1. GaNiPdHf (F-43m): PBEsol density of states within about 0.2 eV of the Fermi level 0.635 states/eV per atom, mean Fermi velocity 3.979 10⁵ m/s
2. NbMoN2 (P-6m2): RPA@r2SCAN energy of formation -0.7 eV per atom